First-principles data

- MgS2Sn in P4mm, No. 99: rev-vdW-DF2 (remark: without LO-TO splitting) top zone-centre optical mode 366 cm^-1